Simulation summary

PBEsol gives the neutral tin self-interstitial in Y5SnTe4 (I4/m) (30-atom supercell) a D(E) averaged from about 0.4 eV below to about 0.4 eV above EF of 0.408 states/eV per atom.
r2SCAN+SOC gives Sr2Cu4ZnSi3 (C222) a D(E) averaged from about 0.4 eV below to about 0.4 eV above EF of 0.378 states/eV per atom.
HSE06 gives a chromium-on-molybdenum substitution in NbMoGe4 (C2/m) (1-in-6 replacement) a D(E) averaged from about 0.4 eV below to about 0.4 eV above EF of 0.263 states/eV per atom.
HSEsol predicts that a neutral vacant germanium site (site 4 of 4) in Ge3C2 (I-4m2) (50-atom supercell) has a D(E) averaged from about 0.4 eV below to about 0.4 eV above EF of 0.000 states/eV per atom.
HISS gives a neutral La vacancy (next to 1 Ge, 2 P and 3 Te) in La4GePTe2 (P2/m) (32-atom cell) a D(E) averaged from about 0.4 eV below to about 0.4 eV above EF of 0.146 states/eV per atom.
BEEF-vdW predicts that an antimony-on-aluminum substitution in Cu2Sb-type manganese aluminum germanide (P4/nmm) (1-in-8 replacement) has a D(E) averaged from about 0.4 eV below to about 0.4 eV above EF of 0.569 states/eV per atom, a spin polarization near EF of 0.35 %, a total spin moment per cell of 18.39 μB and a largest local magnetic moment (spin contribution) of 2.440 μB.
rev-vdW-DF2 gives neutral hydrogen in an interstitial position in Au3In2Sb (C2/m) (36-atom supercell) (remark: doubtful) a D(E) averaged from about 0.4 eV below to about 0.4 eV above EF of 0.375 states/eV per atom.
LDA predicts that SrRh2B2N (I4/mmm) has a D(E) averaged from about 0.4 eV below to about 0.4 eV above EF of 0.305 states/eV per atom.
PBEsol predicts that Hf3Co2NiSi3 (P3m1) has a D(E) averaged from about 0.4 eV below to about 0.4 eV above EF of 0.486 states/eV per atom.
PBEsol gives Co5Ni4CuAg2 (Cm) a D(E) averaged from about 0.4 eV below to about 0.4 eV above EF of 1.081 states/eV per atom, a spin polarization near EF of -66.17 % and a largest local magnetic moment (spin contribution) of 1.738 μB.
HISS gives TiTa2B4 (Immm) a D(E) averaged from about 0.4 eV below to about 0.4 eV above EF of 0.146 states/eV per atom.
OFR2 predicts that AgCuAl4 (P3m1) has a D(E) averaged from about 0.4 eV below to about 0.4 eV above EF of 0.314 states/eV per atom.